First-principles data

Au(111) in contact with GeO2(110) (rutile structure) by r2SCAN+rVV10 → equilibrium interface separation deq 2.07 Å